SG4 predicts that Ca2AlTaO6 (space group Fm-3m) (remark: without LO-TO splitting) has a highest optical phonon frequency at Γ of 911 cm^-1.

DFT (PBEsol) predicts that Pd2Cu3 (space group C2/m) (remark: without LO-TO splitting) has a highest optical phonon frequency at Γ of 229 cm^-1.

GFN1-xTB (tight binding) predicts that Al6P5As (space group Pmm2) (remark: without LO-TO splitting) has a highest optical phonon frequency at Γ of 417 cm^-1.

HSE06 hybrid DFT predicts that Tl2SiSe3 (space group P-1) (-1.6% biaxial strain in the (001) plane) (remark: without LO-TO splitting) has a highest optical phonon frequency at Γ of 466 cm^-1.

PET-OMat-S (machine-learned potential) predicts that TiV2Mo (space group F-43m) (remark: without LO-TO splitting) has a highest optical phonon frequency at Γ of 258 cm^-1.

r2SCAN meta-GGA gives Al5P2As2Sb (space group Imm2) (remark: without LO-TO splitting) a highest optical phonon frequency at Γ of 435 cm^-1.

MACE-MPA-0 (machine-learned potential) gives In4Sb3Bi (space group P-43m) (+4.5% biaxial strain in the (001) plane, other dimensions held) (remark: without LO-TO splitting) a highest optical phonon frequency at Γ of 145 cm^-1.

LDA+SOC predicts that PtPb2 (space group Fm-3m) (on the lattice of PtIn2) (remark: without LO-TO splitting) has a highest optical phonon frequency at Γ of 153 cm^-1.